According to DFT (r2SCAN), Ir2Si (No. 62) has an elastic compliance S11 at 0 K of 4.20 1/TPa, an elastic compliance S22 at 0 K of 3.35 1/TPa, an elastic compliance S33 at 0 K of 4.97 1/TPa, an elastic compliance S12 at 0 K of -0.90 1/TPa, an elastic compliance S13 at 0 K of -2.16 1/TPa and an elastic compliance S23 at 0 K of -1.51 1/TPa. At the DFT (r2SCAN) level, ZrCoSi (Pnma) shows an elastic compliance S11 at 0 K of 4.02 1/TPa, an elastic compliance S22 at 0 K of 6.74 1/TPa, an elastic compliance S33 at 0 K of 6.09 1/TPa, an elastic compliance S12 at 0 K of -0.54 1/TPa, an elastic compliance S13 at 0 K of -1.38 1/TPa and an elastic compliance S23 at 0 K of -3.30 1/TPa. At the DFT (r2SCAN) level, Be2SnGeAs4 (I-4) shows a S11 + S12 at 0 K of 7.44 1/TPa, an elastic compliance S13 at 0 K of -2.72 1/TPa and an elastic compliance S33 at 0 K of 10.2 1/TPa. At the r²SCAN+rVV10 level, 1T-Ta2CS2 (P-3m1) shows a S11 + S12 at 0 K of 2.84 1/TPa, an elastic compliance S13 at 0 K of -0.68 1/TPa and an elastic compliance S33 at 0 K of 15.5 1/TPa. At the DFT (r2SCAN) level, ZrCuSi (No. 62) shows an elastic compliance S11 at 0 K of 4.79 1/TPa, an elastic compliance S22 at 0 K of 5.52 1/TPa, an elastic compliance S33 at 0 K of 5.87 1/TPa, an elastic compliance S12 at 0 K of -1.25 1/TPa, an elastic compliance S13 at 0 K of -1.15 1/TPa and an elastic compliance S23 at 0 K of -2.40 1/TPa. At the r²SCAN+rVV10 level, Al2SbAs (No. 115) shows a S11 + S12 at 0 K of 9.91 1/TPa, an elastic compliance S13 at 0 K of -4.77 1/TPa and an elastic compliance S33 at 0 K of 14.7 1/TPa. At the r²SCAN+rVV10 level, wurtzite indium(III) arsenide (No. 186) shows a S11 + S12 at 0 K of 7.91 1/TPa, an elastic compliance S13 at 0 K of -2.17 1/TPa and an elastic compliance S33 at 0 K of 9.79 1/TPa. At the DFT (r2SCAN) level, ZrMnP (No. 62) shows an elastic compliance S11 at 0 K of 4.37 1/TPa, an elastic compliance S22 at 0 K of 4.86 1/TPa, an elastic compliance S33 at 0 K of 4.60 1/TPa, an elastic compliance S12 at 0 K of -1.71 1/TPa, an elastic compliance S13 at 0 K of -0.52 1/TPa and an elastic compliance S23 at 0 K of -1.23 1/TPa. According to DFT (r2SCAN), zinc(II) sulfide (No. 156) has a S11 + S12 at 0 K of 6.28 1/TPa, an elastic compliance S13 at 0 K of -1.88 1/TPa and an elastic compliance S33 at 0 K of 7.95 1/TPa. At the DFT (r2SCAN) level, 14H-SiC (P3m1) shows a S11 + S12 at 0 K of 1.64 1/TPa, an elastic compliance S13 at 0 K of -0.14 1/TPa and an elastic compliance S33 at 0 K of 1.80 1/TPa. At the DFT (r2SCAN) level, Sc6WO12 (No. 148) shows a S11 + S12 at 0 K of 3.14 1/TPa, an elastic compliance S13 at 0 K of -1.15 1/TPa and an elastic compliance S33 at 0 K of 3.98 1/TPa. According to DFT (r2SCAN), Cu2In2O5 (No. 33) has an elastic compliance S11 at 0 K of 5.31 1/TPa, an elastic compliance S22 at 0 K of 6.25 1/TPa, an elastic compliance S33 at 0 K of 5.23 1/TPa, an elastic compliance S12 at 0 K of -1.34 1/TPa, an elastic compliance S13 at 0 K of -1.81 1/TPa and an elastic compliance S23 at 0 K of -1.71 1/TPa. According to DFT (r2SCAN), V3S4 (P63/m) has a S11 + S12 at 0 K of 8.96 1/TPa, an elastic compliance S13 at 0 K of -2.42 1/TPa and an elastic compliance S33 at 0 K of 9.71 1/TPa. At the DFT (r2SCAN) level, defect chalcopyrite zinc aluminum selenide shows a S11 + S12 at 0 K of 16.3 1/TPa, an elastic compliance S13 at 0 K of -8.11 1/TPa and an elastic compliance S33 at 0 K of 22.5 1/TPa. At the DFT (r2SCAN) level, wurtzite gallium(III) nitride (No. 186) shows a S11 + S12 at 0 K of 2.26 1/TPa, an elastic compliance S13 at 0 K of -0.52 1/TPa and an elastic compliance S33 at 0 K of 2.79 1/TPa. At the DFT (r2SCAN) level, CaAg2 (No. 74) shows an elastic compliance S11 at 0 K of 23.4 1/TPa, an elastic compliance S22 at 0 K of 17.4 1/TPa, an elastic compliance S33 at 0 K of 25.6 1/TPa, an elastic compliance S12 at 0 K of -2.05 1/TPa, an elastic compliance S13 at 0 K of -16.1 1/TPa and an elastic compliance S23 at 0 K of -5.55 1/TPa.